DFT results

formula & system & functional & remark & result \\
\hline
amorphous InGaZnO$_{4}$ cooled from the melt at 3 K/ps & In atom (neighbours O at 2.04, 2.14, 2.28, 2.41 and 2.58 Å; H at 1.78 Å; nearest metal In at 3.14 Å; 1.78 Å from the defect) at an O vacancy holding one H (charge -1; as H on metal; the missing O was bonded to 2 In and 1 Zn; nearest metals Zn at 1.4 Å, Ga at 1.5 Å, In at 2.4 Å, Zn at 2.9 Å and Zn at 3.5 Å) & LAK ΔSCF on r²SCAN geometries & not checked against measurements; a learned potential made the glass; metals trap two of the electrons, and in HSE06 such forms are almost never as stable as charge +1; without the cell's charged background, about 0.2 eV higher per unit of positive charge & In 3d chemical shift in binding energy, referenced to the average of all In sites in the defect-free film 0.23 eV \\
bixbyite indium oxide & oxygen divacancy (V$_{\mathrm{O}}$–V$_{\mathrm{O}}$), charge +2, atom: In with 4 O at 2.22 to 2.29 Å, 2.0 Å from the defect & r²SCAN ΔSCF & such values missed their lab check, which had only other elements & In 3d core-level shift relative to the same site in the perfect crystal 0.36 eV; In 3d core-level binding energy shift relative to the average over In sites in the perfect crystal 0.38 eV; initial-state component of the indium 3d XPS chemical shift, referenced to the same crystallographic site in the defect-free host 1.04 eV; core-hole screening component of the indium 3d XPS chemical shift vs. the same crystallographic site in the defect-free crystal -0.68 eV \\
amorphous indium gallium oxide with an atomic In:Ga ratio of 3:1 & In atom (neighbours O at 2.05, 2.10, 2.11, 2.11 and 2.18 Å; nearest metal In at 3.20 Å; 2.25 Å from the defect) at an O vacancy (charge +2; the missing O was bonded to 1 In and 2 Ga; nearest metals Ga at 2.0 Å, Ga at 2.1 Å, In at 2.2 Å, Ga at 3.2 Å and In at 3.2 Å) & r²SCAN ΔSCF & not checked against measurements; a learned potential made the glass; without the cell's charged background, about 0.2 eV higher per unit of positive charge & In 3d chemical shift in binding energy, referenced to the average of all In sites in the defect-free film -0.18 eV \\
amorphous oxide with a metal composition of In:Ga:Zn = 3:1:1 & In atom (neighbours O at 2.07, 2.08, 2.13, 2.15 and 2.15 Å; nearest metal In at 3.16 Å), melt-quench model no. 4, without defects & r²SCAN ΔSCF & not checked against measurements; a learned potential made the glass & In 3d chemical shift in binding energy, referenced to the average of all In sites in the defect-free film 0.37 eV \\